Calculated properties

compound & space group & case & experiment & method & remark & result \\
\hline
Sn2Si3Ge5C10 & C2 & - & - & GFN1-xTB (tight binding) & - & average electron effective mass 0.47 m₀ \\
Mg3La & Fm-3m & (110) surface, 7.9 Å film & bulk Mg3La (Fm-3m): band gap 0 eV (a metal, no gap) & DFT (PBEsol) & - & theoretical energy band gap 0.0 eV \\
PbSb2O6-type CaSb2O6 & P-31m & (11-20) surface, 5.3 Å film & - & DFT (PBEsol) & - & electron affinity (EA) 5.4 eV \\
beta-H2NiO2 & - & O-site N, under +0.75% of biaxial strain in the (0001) plane, 16.7% N & - & rev-vdW-DF2 & - & a-axis length 3.166 Å; c-axis length 4.455 Å; d_avg (doped site to nearest atom) 1.033 Å; relative variation of the volume per atom 0.875 % \\
tetragonal Zn2Mg2BaSi3 & P-4m2 & neutral Zn vacancy defect, 32-atom cell & - & DFT (r2SCAN) & - & average DOS within approximately ±0.4 eV of the Fermi level 0.215 states/eV per atom \\
tetragonal RuWN & P4/nmm & - & - & PET-OMAD-S (machine-learned potential) & - & C44 67.53 GPa; Poisson's ratio νH in the Hill approximation 0.321 \\
tetragonal Cr2ZnO4 & I4_1/amd & neutral interstitial Li, 28-atom cell, from the pure elements & - & DFT (r2SCAN) & doubtful: it includes the strain energy of another functional's geometry & formation energy E_f 1.4 eV \\
L1₁-ordered CuPt & - & (10-10) slab, 3.9 Å film & - & DFT (r2SCAN) & - & work function Φ 5.3 eV \\
rhombohedral In2S3 & R-3 & (11-20) slab, 12.9 Å film & - & PBE+D3 & doubtful: it includes the strain energy of another functional's geometry & surface energy σ 0.5 J/m^2 \\
trigonal Ga12Te9Se2S & P31m & - & - & DFT (PBE) & doubtful & average electron effective mass 0.12 m₀ \\
alpha-Zr & P63/mmc & neutral Zr vacancy, 36-atom cell, from the pure elements & Zr (β (bcc), Im-3m): vacancy formation energy 1.75 eV & DFT (PBE) & - & formation energy E_f 2.1 eV \\
AgLi & - & slab cut parallel to the (110) plane, about 13 Å thick, with Hf for the outermost Li & - & DFT (PBE) & - & mean nearest-neighbour distance 2.753 Å; distance between the outermost atomic planes 11.78 Å; substituent–host NN distance in the slab 2.760 Å \\
orthorhombic NiPtGe2 & Pmn2_1 & (100) slab, 7.2 Å film & - & DFT (PBE) & - & work function Φ 4.7 eV \\
GeSe & - & sheet & - & DFT (r2SCAN) & - & electron affinity (EA) 3.2 eV \\
C3Si3N8 & Pm & - & - & DFT (r2SCAN) & - & calculated density 3.313 g cm⁻³; mean nearest-neighbour distance 1.547 Å; a-axis length 6.965 Å; length of lattice vector b 2.711 Å; c-axis length 7.050 Å; angle β between the conventional lattice vectors a and c 118.9 degrees \\
InScN2 & - & slab cut parallel to the (010) plane, about 9 Å thick, with Al for the outermost Sc & - & DFT (PBEsol) & - & electron affinity (EA) 4.0 eV \\
beta-Ge3N4 & - & (0001) slab, 7.8 Å film & - & DFT (LDA) & - & electron affinity (EA) 5.5 eV \\
hexagonal VCrSe2Te2 & P-6m2 & - & - & rev-vdW-DF2 & - & a-axis length 3.362 Å; c-axis length 13.30 Å \\
B2 LuAu & Pm-3m & (110) surface, 20.0 Å film & - & DFT (PBE) & - & mean nearest-neighbour distance 3.020 Å; slab thickness between the outermost nuclei 17.48 Å; separation of the closest pair of atoms 2.942 Å \\
monoclinic Co2FeLi3O6 & C2/m & - & - & PW91 & - & average DOS within approximately ±0.4 eV of the Fermi level 0.236 states/eV per atom; spin polarisation in the vicinity of the Fermi level -29.40 %; maximum local spin moment 3.923 μ_B \\
alpha-Fe & - & (111) slab, 4.0 Å film & - & DFT (LDA) & - & magnetic moment per atom 2.4 Bohr magnetons per atom \\
1T-CrTe2 & - & 2D slab, 1 layer & - & r2SCAN+rVV10 & - & work function Φ 5.5 eV \\
GaCr2C MAX phase & P6_3/mmc & (10-10) slab, 12.3 Å film & - & DFT (PBEsol) & - & magnetic moment per atom 0.3 Bohr magnetons per atom \\
orthorhombic HfRb2I3Cl3 & Fmm2 & - & - & DFT (PBE) & - & nearest-neighbor distance averaged over I atoms 2.896 Å \\
nickeline (NiAs) & P6_3/mmc & (11-20) slab, 7.3 Å film & - & revPBE & - & average DOS within approximately ±0.4 eV of the Fermi level 0.634 states/eV per atom \\
NbScN2Br2 & - & 2D slab & - & DFT (PBEsol) & doubtful & ionisation energy 6.9 eV \\
hexagonal Fe6HfGe6 & P6/mmm & (10-11) slab, 3.8 Å film & - & DFT (PBEsol) & not the ground state & average DOS within approximately ±0.2 eV of the Fermi level 0.905 states/eV per atom; spin polarisation in the vicinity of the Fermi level 5.18 %; maximum local spin moment 2.213 μ_B \\
WCr2Si6 & C222 & (001) surface, 19.2 Å film & - & DFT (PBEsol) & doubtful & work function Φ 4.3 eV \\
delafossite InAgO2 & R-3m & (11-20) slab, 8.2 Å film & - & HSEsol & - & electron affinity (EA) 4.1 eV \\
Pt2Mo-type Ni2Mo & - & (110) slab, 6.3 Å film & - & DFT (PBE) & doubtful: it includes the strain energy of another functional's geometry & surface energy σ 2.2 J/m^2 \\
orthorhombic GeSc2Se2Te2 & Imm2 & - & - & DFT (PBE) & - & theoretical Eg^dir 0.266 eV \\
monoclinic CdZn3TeSe2S & Cm & - & - & Stillinger-Weber (force field) & - & bulk modulus B 69 GPa \\